compound, system, method, remark, electron affinity [eV]
MgSn₃O₄, "neutral missing Mg atom in a sheet, cell size N_atoms = 32", HISS, doubtful, 4.34
MoSTe, "W atom occupying a Mo lattice site (8-fold site) in a sheet, sublattice concentration 1/12", DFT (r2SCAN), -, 4.07